Calculated properties

gas-phase ion-pair formation e⁻ + Zr(MeCp)2(OMe) → Zr(MeCp)2⁺ + OCH3⁻ + e⁻ by PBE0-D3(BJ)//ωB97X-D3(BJ) (remark: not checked against measurements) -> E_th (thermochemical, 0 K) 8.25 eV
the gas-phase dissociative ionization e⁻ + ZnH(OMe) → Zn(OMe) + H⁺ + 2 e⁻ by B2GP-PLYP-D3(BJ)//ωB97X-D3(BJ) (remark: not checked against measurements) -> E_th (thermochemical, 0 K) 16.93 eV
the gas-phase dissociative electron attachment e⁻ + CH2CHO → C2H3⁻ + O, parent molecule: vinoxy radical by CCSD(T)//ωB97X-D3(BJ) (remark: not checked against measurements) -> E_th (thermochemical, 0 K) 4.70 eV
gas-phase dissociative ionization e⁻ + ZrF4(NHMe2) → ZrF4 + HNMe2⁺ + 2 e⁻ by B2GP-PLYP-D3(BJ)//ωB97X-D3(BJ) (remark: not checked against measurements) -> E_th (thermochemical, 0 K) 9.38 eV